| compound | space group | method | result |
|---|---|---|---|
| tetragonal YVMnGe<sub>2</sub> | I-4m2 | DFT-r2SCAN | abs(C<sub>Q</sub>) for Ge 40.8 MHz; highest Ge NQR frequency 6.58 MHz |
| monoclinic V<sub>2</sub>CoGe | P2<sub>1</sub>/m | DFT-r2SCAN | abs(C<sub>Q</sub>) for Ge 21.3 MHz; highest Ge NQR frequency 3.50 MHz |
| triclinic C<sub>16</sub>H<sub>20</sub>CoN<sub>14</sub>S<sub>2</sub> | P-1 | r²SCAN+rVV10 | abs(C<sub>Q</sub>) for S 34.8 MHz; highest S NQR frequency 17.4 MHz |
| rhombohedral K<sub>3</sub>LiPb<sub>3</sub>O<sub>8</sub> | R-3m | DFT-r2SCAN | abs(C<sub>Q</sub>) for Li 0.087 MHz; highest Li NQR frequency 0.043 MHz; EFG V<sub>zz</sub> (Pb) 29.6 ×10²¹ V/m²; electric field gradient asymmetry η at the lead nucleus 0.21 |